When the reaction MoOF4 → MoOF3* + F* on clean (0001) facet of Ru (lateral cell area: 1.01 nm²) is calculated with r2SCAN+rVV10, the d_TS(Mo–F) of the bond cleaved in the reaction is 2.62 Å, the lower bound on the saddle-point imaginary frequency is 89 cm⁻¹ and the ZPE(TS) − ZPE(separated reactants) is -0.02 eV. When the etch step *MoOF2 + *F → MoOF3(g) (the Mo is an adatom, and takes F from the terrace) on Mo(110) with 3.6 F/nm² on the terrace (lateral cell area of 1.12 nm²) is calculated with r2SCAN+rVV10, the molybdenum-fluorine distance in the transition-state geometry, for the bond that forms is 2.30 Å, the length of the shortest of 3 scissile Mo-F bonds in the transition-state geometry is 2.07 Å, the length of the longest of 3 scissile Mo-F bonds in the transition-state geometry is 3.67 Å and the lower bound for the TS imaginary mode (magnitude) is 95 cm⁻¹. We ran r2SCAN+rVV10 on the reaction MoF6 → MoF5* + F* (dissociative adsorption) on unpassivated Al(111) surface (1.10 nm² slab cell) and found that its d(Mo–F) at the TS (bond cleaved) is 2.44 Å and its lower bound on the imaginary mode frequency at the first-order saddle point is 73 cm⁻¹. When the reaction MoOCl4 → MoOCl3* + Cl* on non-crystalline Al2O3 with an areal fluorine density of 7.2 atoms nm⁻² (lateral cell area: 1.11 nm²) is calculated with r2SCAN+rVV10 (remark: one patch of a glass that a learned potential made; the slab has a lower form), the Mo–F separation at the saddle point for the bond that forms is 2.12 Å, the Cl–Al separation at the saddle point for the bond that forms is 2.30 Å, the d_TS(Mo–Cl) of the bond cleaved in the reaction is 2.80 Å and the lower bound on the saddle-point imaginary frequency is 42 cm⁻¹.